Computed values

At the DFT-r2SCAN level, RuGd3O7 (#36) (remark: without LO-TO splitting) shows a highest zone-center phonon frequency of 785 cm⁻¹.
According to DFT-r2SCAN, BiGdO3 (#8) (remark: without LO-TO splitting) has a highest zone-center phonon frequency of 585 cm⁻¹.
According to DFT-r2SCAN, Ir5CoMg2B2 (#127) (remark: without LO-TO splitting) has a highest zone-center phonon frequency of 589 cm⁻¹.
According to DFT-r2SCAN, Cr3Cu2GeS8 (#166) (remark: without LO-TO splitting) has a highest zone-center phonon frequency of 384 cm⁻¹.
At the r2SCAN+U level, V2TiMnO6 (#1) (remark: without LO-TO splitting) shows a highest zone-center phonon frequency of 658 cm⁻¹.
According to DFT-r2SCAN, Ba3Al10GeO20 (C2/m) (remark: without LO-TO splitting) has a highest zone-center phonon frequency of 945 cm⁻¹.
At the DFT-r2SCAN level, samarium oxyfluoride (#62) (remark: without LO-TO splitting) shows a highest zone-center phonon frequency of 549 cm⁻¹.
At the r2SCAN+rVV10 level, Cr4SrSe8 (#166) (remark: without LO-TO splitting) shows a highest zone-center phonon frequency of 270 cm⁻¹.
At the DFT-r2SCAN level, Ca2ScOsO6 (P21/c) (remark: without LO-TO splitting) shows a highest zone-center phonon frequency of 789 cm⁻¹.
At the r2SCAN+rVV10 level, IrInF6 (#12) (remark: without LO-TO splitting) shows a highest zone-center phonon frequency of 635 cm⁻¹.
According to r2SCAN+U, CoNa4TeO6 (#13) (remark: without LO-TO splitting) has a highest zone-center phonon frequency of 673 cm⁻¹.
According to r2SCAN+U, Ba2MnO6H6 (#14) (remark: without LO-TO splitting) has a highest zone-center phonon frequency of 3715 cm⁻¹.
According to r2SCAN+rVV10, Sr2Bi2O2Te3 (C2/m) (remark: without LO-TO splitting) has a highest zone-center phonon frequency of 516 cm⁻¹.
At the r2SCAN+U level, Ni5Sr6O15 (#155) (remark: without LO-TO splitting) shows a highest zone-center phonon frequency of 680 cm⁻¹.
At the r2SCAN+rVV10 level, NaRb5As2 (#194) (remark: has imaginary modes; without LO-TO splitting) shows a highest zone-center phonon frequency of 277 cm⁻¹.
According to DFT-r2SCAN, MgCu2O4 (#88) (remark: without LO-TO splitting) has a highest zone-center phonon frequency of 707 cm⁻¹.
According to r2SCAN+U, Ni3Li2AsO8 (#148) (remark: without LO-TO splitting) has a highest zone-center phonon frequency of 675 cm⁻¹.
At the r2SCAN+rVV10 level, Bi2Pb2Se5 (#164) (remark: without LO-TO splitting) shows a highest zone-center phonon frequency of 174 cm⁻¹.
At the DFT-r2SCAN level, GaAgCaF6 (#163) (remark: without LO-TO splitting) shows a highest zone-center phonon frequency of 521 cm⁻¹.
At the r2SCAN+rVV10 level, C3H5NS2 (#2) (remark: without LO-TO splitting) shows a highest zone-center phonon frequency of 3208 cm⁻¹.
According to DFT-r2SCAN, DyTaO4 (P2/c) (remark: without LO-TO splitting) has a highest zone-center phonon frequency of 817 cm⁻¹.
According to r2SCAN+rVV10, In4SbAs3 (#215) (remark: without LO-TO splitting) has a highest zone-center phonon frequency of 207 cm⁻¹.
At the DFT-r2SCAN level, MgTeO4 (#13) (remark: without LO-TO splitting) shows a highest zone-center phonon frequency of 820 cm⁻¹.
According to r2SCAN+rVV10, As2Se2S (#160) (remark: has imaginary modes; without LO-TO splitting) has a highest zone-center phonon frequency of 298 cm⁻¹.